Calculated properties

We ran DFT-PBEsol on a (112̄0) slab of RaRhF₆ (space group R3̄m) (11.4 Å film) and found that its electronic DOS in a window of about ±0.2 eV centered on the Fermi energy is 0.904 states/eV per atom, its spin polarisation in the vicinity of the Fermi level is -96.92 % and its largest on-site spin moment is 0.623 μB.
We ran mBEEF on Cu₂GeSSe₂ (space group Imm2) and found that its electronic DOS in a window of about ±0.2 eV centered on the Fermi energy is 0.154 states/eV per atom.
When a (100) slab of Nb₄Au (space group C2/m) (6.7 Å film) is calculated with HSEsol, the electronic DOS in a window of about ±0.2 eV centered on the Fermi energy is 1.115 states/eV per atom.
We ran DFT-PBEsol on a (101̄0) slab of Y₃MnAl₃Si₂ (space group P6̄2m) (11.8 Å film) (remark: not the ground state) and found that its electronic DOS in a window of about ±0.2 eV centered on the Fermi energy is 0.621 states/eV per atom, its spin polarisation in the vicinity of the Fermi level is -44.81 % and its largest on-site spin moment is 2.419 μB.
When Y₂Pd₂In (space group P4/mbm) is calculated with r²SCAN+SOC (remark: doubtful), the electronic DOS in a window of about ±0.2 eV centered on the Fermi energy is 0.443 states/eV per atom.
We ran BEEF-vdW on Ti₂TaFe (space group P4/mmm) and found that its electronic DOS in a window of about ±0.2 eV centered on the Fermi energy is 0.861 states/eV per atom and its Fermi velocity averaged over the Fermi surface is 3.249 10⁵ m/s.
When a (001) slab of Mg₂PdSn₂ (space group I4₁/amd) (14.7 Å film) is calculated with N12, the electronic DOS in a window of about ±0.2 eV centered on the Fermi energy is 0.443 states/eV per atom.
When a (110) slab of Hf₅In (space group P4/mmm) (6.6 Å film) is calculated with hybrid DFT (HSE06), the electronic DOS in a window of about ±0.2 eV centered on the Fermi energy is 0.876 states/eV per atom.
We ran DFT (r2SCAN) on a (112̄0) slab of Au₂SnSb (space group R3̄m) (4.1 Å film) and found that its electronic DOS in a window of about ±0.2 eV centered on the Fermi energy is 0.368 states/eV per atom.
We ran vdW-DF3-opt1 on a (110) slab of ScIrBi (space group F4̄3m) (9.0 Å film) and found that its electronic DOS in a window of about ±0.2 eV centered on the Fermi energy is 0.820 states/eV per atom.
When a sheet of Hf2TiTe6 (space group C2/m) (1 layer) is calculated with optB88-vdW, the electronic DOS in a window of about ±0.2 eV centered on the Fermi energy is 0.333 states/eV per atom.
We ran DFT (r2SCAN) on a (101̄0) slab of La₃RhAl₃Sn₂ (space group P6̄2m) (6.4 Å film) and found that its electronic DOS in a window of about ±0.2 eV centered on the Fermi energy is 0.796 states/eV per atom.
We ran SCAN+rVV10 on a thin (001)-oriented layer of Fe₄Zn₃ (about 10 Å thick ({100} on the underlying cubic axes), with Hg for the outermost Zn) and found that its electronic DOS in a window of about ±0.2 eV centered on the Fermi energy is 0.584 states/eV per atom, its spin polarisation in the vicinity of the Fermi level is -36.87 % and its largest on-site spin moment is 2.782 μB.
When CaLaSi₂ (space group Cmcm) is calculated with DFT-PBEsol, the electronic DOS in a window of about ±0.2 eV centered on the Fermi energy is 0.575 states/eV per atom, the Voigt–Reuss–Hill shear modulus is 42.64 GPa, the VRH Young's modulus is 102.9 GPa, the isotropic Poisson ratio (VRH) is 0.206, the longitudinal sound speed in the polycrystalline material is 5.321 km s⁻¹ and the aggregate shear-wave velocity V_S is 3.236 km s⁻¹.
When a (110) slab of WPt₄ (space group I4/m) (13.2 Å film) is calculated with DFT-PBEsol, the electronic DOS in a window of about ±0.2 eV centered on the Fermi energy is 0.848 states/eV per atom.
When MnNi₅ (space group Cmmm) is calculated with hybrid DFT (HSE06), the electronic DOS in a window of about ±0.2 eV centered on the Fermi energy is 0.304 states/eV per atom, the spin polarisation in the vicinity of the Fermi level is -24.29 % and the largest on-site spin moment is 3.911 μB.